Q: What does DFT-PBEsol give for the Cu monomer on a monolayer of Pd strained pseudomorphically to Ru(0001) (remark: not checked against measurements; the added element's arrangement is assumed)?
A: The ΔE$_{hop}$, easy direction is 0.102 eV.

Q: What does r²SCAN+rVV10 give for a single cobalt adatom on cobalt (0001) with zinc on a quarter of the top-layer lattice sites (remark: not checked against measurements; the added element's arrangement is assumed)?
A: The ΔE$_{hop}$, easy direction is 0.621 eV.

Q: What does r²SCAN+rVV10 give for a single molybdenum adatom on molybdenum (110) with titanium on a quarter of the top-layer lattice sites (remark: not checked against measurements; the added element's arrangement is assumed)?
A: The ΔE$_{hop}$, easy direction is 1.142 eV.

Task: estimate the RPBE result for a single Cu adatom on bare RuAl(110) (remark: the same calculation in r2SCAN+rVV10 missed its lab check on barriers).
Answer: ΔE$_{hop}$, easy direction 0.321 eV

Task: estimate the RPBE result for a single adatom of Ru on Cu(111) with one quarter of its top-layer sites taken by Pd (remark: not checked against measurements; the added element's arrangement is assumed).
Answer: ΔE$_{hop}$, easy direction 0.165 eV

Task: estimate the DFT-PBEsol result for an Ir adatom on Ta(100) (remark: the same calculation in r2SCAN+rVV10 missed its lab check on barriers).
Answer: ΔE$_{hop}$, easy direction 2.331 eV and exchange diffusion barrier with a surface atom 1.961 eV

Q: What does r²SCAN+rVV10 give for a Mo adatom on Fe(100) (remark: this method missed its lab check on barriers)?
A: The ΔE$_{hop}$, easy direction is 0.404 eV and the exchange diffusion barrier with a surface atom is 0.739 eV.

Q: What does RPBE give for a single Zn adatom on Ni(111) (remark: the same calculation in r2SCAN+rVV10 missed its lab check on barriers)?
A: The ΔE$_{hop}$, easy direction is 0.055 eV.

Q: What does r²SCAN+rVV10 give for Cu on W(110)-supported pseudomorphic bilayer Ag (one adatom) (remark: not checked against measurements; a lower site may have been missed; a lower route may have been missed; the added element's arrangement is assumed)?
A: The ΔE$_{hop}$, easy direction is 0.340 eV and the exchange diffusion barrier with a surface atom is 0.778 eV.

Task: estimate the r²SCAN+rVV10 result for a single Co adatom on one layer of pseudomorphic Ag on Pt(111) (remark: not checked against measurements; the slab's magnetism may be an artefact; the added element's arrangement is assumed).
Answer: ΔE$_{hop}$, easy direction 0.053 eV

Task: estimate the DFT-PBEsol result for an Ag adatom on Pd(111) (remark: the same calculation in r2SCAN+rVV10 missed its lab check on barriers).
Answer: ΔE$_{hop}$, easy direction 0.093 eV

Task: estimate the r²SCAN+rVV10 result for a single Cu adatom on bare TiC(100) (remark: this method missed its lab check on barriers).
Answer: ΔE$_{hop}$, easy direction 0.197 eV